First-principles data

At the transition-state theory on r2SCAN+rVV10 level, the reaction BuSH → SBu* + H* (by S-H scission; BuSH = butanethiol) on bare (111) face of copper (at a gas pressure of 10 Pa, in a 0.88 nm² simulation cell) (remark: this method missed its lab check on sticking probabilities; assumes that the H is carried off) shows a lg(r_net / s⁻¹) per site, competing pathways excluded, T = 150 °C of 4.4, a lg(r_net / s⁻¹) per site, competing pathways excluded, T = 250 °C of 4.4, a lg(r_net / s⁻¹) per site, competing pathways excluded, T = 350 °C of 4.3 and a lg(r_net / s⁻¹) per site, competing pathways excluded, T = 450 °C of 4.3. At the HSE06 level, N occupying the oxygen site in amorphous 2:1:3 In-Ga-Zn oxide (O site, first-shell In at 2.19, 2.22, 2.23 and 2.25 Å in the undefected cell) (remark: a learned potential made the glass; not checked against measurements, and a related check on crystals missed; a single hole may be bound too weakly; one site in one model; includes a lasting rearrangement of the glass) shows a correlation energy U including structural relaxation of 0.00 eV. According to r2SCAN, C on Al's site next to C on O's site in α-Al2O3 (R-3c) (charge -3, C1 symmetry, atom: one of the defect's two C, with 1 C and 3 Al as neighbours) has an on-site IFC along the stiffest principal axis (rest of the lattice fixed) of 89.7 eV/Å², an intermediate principal value of the onsite force-constant tensor Φii (all other atoms clamped) of 17.9 eV/Å² and a smallest eigenvalue of the on-site force-constant matrix with all other atoms held fixed of 12.5 eV/Å². At the r2SCAN with semicore states level, an In atom (bonded to 5 O at 2.03 to 2.22 Å) in low-density non-crystalline InGaZnO4 (mass density 5.53 g/cm³) (pristine, quenched model 1) (remark: such values missed their lab check, which had only other elements; a learned potential made the glass) shows an indium-115 quadrupolar coupling C_Q of 247 MHz. At the binary-encounter-Bethe (BEB) theory on Hartree-Fock orbitals with an ωB97M-V threshold level, gaseous S(OH) (name: hydroxosulfur) (remark: not checked against measurements) shows a k_ion (Maxwellian electrons, kBT = 2 eV) of 1.6e-16 m³/s, a k_ion (Maxwellian electrons, kBT = 3 eV) of 1.2e-15 m³/s, a k_ion (Maxwellian electrons, kBT = 5 eV) of 7.4e-15 m³/s and a k_ion (Maxwellian electrons, kBT = 10 eV) of 3.6e-14 m³/s. According to PBE0-D3(BJ)//ωB97X-D3(BJ), the Si2H5⁻ + SiH3 channel of dissociative attachment to Si3H8 in the gas phase (remark: not checked against measurements) has a 0 K thermochemical limit for the reaction of 1.37 eV. According to PBEsol, the Si adatom on Si-terminated FeB-type TiSi(100) (ideal cut, lowest-energy termination) (remark: not checked against measurements; uses lower magnetic states in which it wasn't relaxed; this ideal face wouldn't be stable in equilibrium) has an effective formation energy at 300 °C relative to the stoichiometric bulk crystal of -0.26 eV. At the vdW-DF2 level, Hf(NMe2)4 adsorbed on TiN(111), with a full layer of O in the places of the next N, and H on one O in three (coverage 0.62 per nm², intact) (remark: not checked against measurements; an idealized termination; at best metastable, as a reacted form is lower in r2SCAN+rVV10) shows an adsorbate binding energy Eb (more negative = stronger binding) of -1.01 eV. According to rev-vdW-DF2, a substitutional C atom in the topmost atomic layer of the stepped Mo(321) surface (structural relaxation displaces carbon from the site) (remark: this method missed its lab check on pure metals) has a ΔE for host + CH4(g) → host with C in place of one Mo + 2 H2(g) + Mo(s) of 0.84 eV and a ΔE_seg (this site minus the equivalent site at 4.0 Å depth) of -2.81 eV. According to harmonic transition-state theory on optB88-vdW//rev-vdW-DF2, Ta(NH)Br3* → TaNBr3* + H* on the N-terminated ε-TaN(10-11) surface (remark: the same calculation in rev-vdW-DF2 missed its lab check on barriers) has a lg(k_fwd/s⁻¹) at 200 °C of 8.2, a lg(k_fwd/s⁻¹) at 300 °C of 9.1, a lg(k_fwd/s⁻¹) at 400 °C of 9.7 and a log10(k_rev/s⁻¹) at 300 °C, per site at unit coverages of -2.3. At the HSE06 on r2SCAN geometries level, a Ga atom (neighbours O at 1.86, 1.87 and 1.87 Å; H at 1.53 Å; nearest metal Ga at 2.95 Å; 1.53 Å from the defect) at an O vacancy holding one H (charge 0; as H on metal; the missing O was bonded to 3 Ga; nearest metals Ga at 1.8 Å, Ga at 2.0 Å, Ga at 2.1 Å, Ga at 3.2 Å and Ga at 3.4 Å) in Ga2O3 with an amorphous structure (remark: a learned potential made the glass; this form is never the stable one in HSE06) shows an integrated s spin density within the atom's PAW sphere of 0.011 electrons, a p spin population ρp inside the atom's PAW sphere of 0.014 electrons and a d-orbital spin population in the atom's PAW sphere of 0.004 electrons. At the ωB97M-V/SMD//B3LYP-D4 level, Si-H scission by HF2⁻ (aq., Si(GeH3)(SiH3)(OH)-H cluster for SiGe) (extra explicit waters: 3, etchant: 1 M, mechanism: associative) (remark: this method missed its lab check; the change with temperature is unreliable) shows a Gibbs free energy barrier at 80 °C (largest rise from the reactants or any preceding minimum) of 62.0 kJ/mol and a log10 of the pseudo-first-order Eyring rate constant per bond in s⁻¹ at 80 °C and 1 mol/L etchant of 3.7. At the B2GP-PLYP-D3(BJ)//ωB97X-D3(BJ) level, the gas-phase ion-pair formation e⁻ + In(NEtMe)3 → In(NEtMe)2⁻ + NEtMe⁺ (rearranged) + e⁻ (remark: not checked against measurements) shows a 0 K thermochemical limit for the reaction of 5.56 eV. According to r2SCAN, a Si-on-Ni antisite defect in MnP-type NiSi (remark: not checked against measurements) has an algebraically smallest eigenvalue of Pij, the elastic dipole tensor (positive if the crystal expands) of 3.8 eV, an intermediate principal elastic dipole component (sign convention: positive = expansive) of 6.2 eV and a highest principal component of the elastic dipole tensor, P_max (positive for expansion of the host) of 11.0 eV. At the LC-ωPBE-D3(BJ)/SMD//B3LYP-D4 level, the aqueous cleavage of the Si-C bond of Si(OH)3-C2H5 (a cluster model of a low-k film, as made or after a plasma) by F⁻ (extra explicit waters: 3, etchant: 1 M, mechanism: associative) (remark: this method missed its lab check; the change with temperature is unreliable) shows a log10 of the pseudo-first-order Eyring rate constant per bond in s⁻¹ at 80 °C and 1 mol/L etchant of -16.2. According to B2GP-PLYP-D3(BJ)//ωB97X-D3(BJ), dissociative electron ionization of gaseous InH3(PH3) to InH3⁺ (as an ion–neutral complex), PH3 and 2 electrons (remark: not checked against measurements) has a 0 K thermochemical limit for the reaction of 9.93 eV. According to transition-state theory on rev-vdW-DF2//r2SCAN+rVV10, the reaction Si-H* + Ru(PhEt)(Et-chd) → Si-Ru(PhEt)(Et-chd·H)* (Ru(PhEt)(Et-chd) = (1-ethyl-1,4-cyclohexadiene)(ethylbenzene)ruthenium) on dimerized Si(100)-(2×1) surface saturated with one H atom per dimer atom (at a gas pressure of 10 Pa, in a 1.18 nm² simulation cell) (remark: this method missed its lab check on sticking probabilities; a lower path may exist; crowded by its periodic images; with estimated vibrations) has a decadic logarithm of the rate coefficient in s⁻¹ for reaction out of the adsorbed state at 250 °C of -2.8. At the LAK on r2SCAN geometries level, an O atom (bonded to 2 In and 2 Zn; 2.90 Å from the defect) at interstitial H (charge -1; as a hydroxyl; nearest metals Zn at 2.4 Å, In at 2.6 Å, Zn at 2.6 Å, In at 2.7 Å and Zn at 2.9 Å) in amorphous multicomponent oxide with In, Ga and Zn cations in a mole ratio of 5:1:3 (remark: such values missed their lab check; a learned potential made the glass; it may ionize in a larger cell; metals trap two of the electrons, and in HSE06 such forms are almost never as stable as charge +1; includes a lasting rearrangement of the glass) shows a ¹⁷O quadrupole coupling C_Q (eQV_zz/h) of -1.88 MHz. According to r2SCAN, an O atom (bonded to 4 Ga; to 3 Ga without the defect; 4.00 Å from the defect) at an O vacancy holding one H (charge -1; as H on metal; the missing O was bonded to 3 Ga; nearest metals Ga at 1.6 Å, In at 1.8 Å, Ga at 2.1 Å, Ga at 3.1 Å and Ga at 3.4 Å) in non-crystalline In-Ga oxide of metal composition In:Ga = 1:5 (remark: such values missed their lab check; a learned potential made the glass; metals trap two of the electrons, and in HSE06 such forms are almost never as stable as charge +1; the sign means little, as η is near 1) has a ¹⁷O quadrupole coupling C_Q (eQV_zz/h) of 1.50 MHz and an EFG asymmetry parameter η of 0.94. According to TASK on r2SCAN geometries, antimony-doped Si3Ge (P-4m2) containing 7.5×10²⁰ cm⁻³ of substitutional Sb_Ge (6.25% of that sublattice) (chemically ordered alloy, periodic neutral impurities, r2SCAN lattice of the undoped host, spin-orbit coupling neglected) (remark: not checked against measurements; the sampled k-points may miss some valleys) has a Fermi level position above the CBM of 0.531 eV. According to RPBE//rev-vdW-DF2, the reaction Mo((CH3)3CNH)(NH)* → Mo((CH3)3CNH)N* + H* on Mo/N-terminated β-Mo2N(001) has an activation barrier relative to the adsorbed reactant of 1.17 eV. According to ωB97M-V//ωB97X-D3(BJ), the gas-phase dissociative ionization e⁻ + Si(NEt2)2 → Si(NEt2)⁺ + NEt2 + 2 e⁻ (remark: not checked against measurements) has a 0 K thermochemical limit for the reaction of 9.42 eV. According to optB88-vdW//r2SCAN+rVV10, the reaction O-H* + HfCl4 → O-HfCl3* + HCl at a full inhibitor layer of (dimethylamino)trimethylsilane (bound by SiMe3(NMe2) + H* → SiC3H9* + C2H7N; 3.0 per nm²), less one molecule per cell, on hydroxylated m-ZrO2(-111), bridging OH coverage 4.5 nm⁻² (1.33 nm² of surface per supercell) (remark: not checked against measurements) has an ETS − E(separated reactants) of -1.39 eV, a surface reaction barrier starting from the adsorbed state of 0.57 eV, an inhibitor-induced shift in transition-state energy (inhibited minus uninhibited surface, each at its best site) of 0.72 eV, a reaction energy with the products still adsorbed, referenced to the separated reactants of -1.81 eV and an overall reaction energy, separated reactants to separated products of -1.49 eV. At the r2SCAN level, an O atom (bonded to 1 In and 2 Ga; 2.85 Å from the defect) at interstitial H (charge -1; as H on metal; nearest metals In at 1.8 Å, Ga at 2.4 Å, In at 2.6 Å, In at 3.2 Å and Zn at 3.4 Å) in amorphous multicomponent oxide with In, Ga and Zn cations in a mole ratio of 2:1:1 (remark: such values missed their lab check; a learned potential made the glass; usually not the lowest form at this charge; includes a lasting rearrangement of the glass) shows a ¹⁷O quadrupole coupling C_Q (eQV_zz/h) of 6.56 MHz and an EFG asymmetry parameter η of 0.22. At the LDA level, vacancy-compensated Mg-doped wurtzite AlN (Mg on 18.8% of cation sites, vacancies on 6.25% of N sites) (σ = 0, monodomain, single SQS configuration, Al39Mg9N45) (remark: not checked against measurements) shows a stiffness coefficient C11 of 302 GPa, a stiffness coefficient C12 of 125 GPa, a stiffness coefficient C13 of 104 GPa, a stiffness coefficient C33 of 232 GPa and a stiffness coefficient C44 of 90 GPa. At the DD-PBE0 on HSE06 geometries level, a vacancy of O in ZrSiO4 (I41/amd) (charge -1, spin 1/2, about Cs symmetry, nucleus: Zr with 7 O at 2.11 to 2.29 Å, 3.56 Å from the atom with the most spin) shows a net spin within the atom's Voronoi cell of 0.018 electrons. At the r2SCAN+rVV10//rev-vdW-DF2 level, Ta(C2H5)Br4* → TaBr4* + C2H5* on Al-terminated Al3Ta(110) (remark: this method puts whole depositions too far uphill) shows a reaction energy at infinite separation of the adsorbed species of -0.80 eV. At the r2SCAN level, P42/nmc tetragonal ZrO2, Sm on 18.8% of cation sites, compensating O vacancies on 4.69% of O sites (fully relaxed Zr26Sm6O61 supercell, one special quasi-random structure) (remark: the same calculation in r2SCAN+rVV10 missed its lab check; the polar phase is strongly distorted; the tetragonal cell is distorted, and is tetragonal only on average; nearer to cubic than to tetragonal) shows an energy above the polar orthorhombic phase (Pca2_1) of -49.9 meV per formula unit. At the HSE06 level, a N dopant on an O site complexed with interstitial Cu in α-quartz SiO2 (No. 154) (charge +1, spin 1/2, about C1 symmetry, nucleus: O with 2 Si at 1.61 to 1.63 Å, 2.82 Å from the atom with the most spin) shows a ¹⁷O A-tensor eigenvalue of smallest magnitude of -0.53 MHz, a ¹⁷O principal hyperfine coupling constant (middle by magnitude) of -0.57 MHz, a principal component of A(¹⁷O) with the largest absolute value of -4.80 MHz and a core-polarization contribution to the ¹⁷O isotropic hyperfine coupling constant of 0.88 MHz. According to B2GP-PLYP-D3(BJ)//ωB97X-D3(BJ), the gas-phase dissociation OsCp → Os + Cp (remark: not checked against measurements; a structure keeps a stray imaginary mode) has a bond dissociation energy (BDE) at 0 K of 3.62 eV. At the ωB97X-D3(BJ) level, gaseous WOBr3⁺ (singlet, cation of: tribromooxotungsten) shows an interatomic distance d(W-O) of 1.655 Å, a distance from central W to ligand Br of 2.319 Å, a Br–W–Br angle of 111 deg, a smallest Br–W–O bond angle of 107 deg and a ∠(Br–W–O)_max of 108 deg. According to r2SCAN, a Ga atom (bonded to 4 O at 1.77 to 1.88 Å) (the lower in coupling of 2 such) in amorphous Ga-Zn oxide (Ga:Zn = 5:1) (defect-free, quenched sample 2) (remark: such values missed their lab check; a learned potential made the glass; the sign means little, as η is near 1) has a NQCC C_Q for Ga-71 of -24.7 MHz and an EFG asymmetry parameter η of 0.97.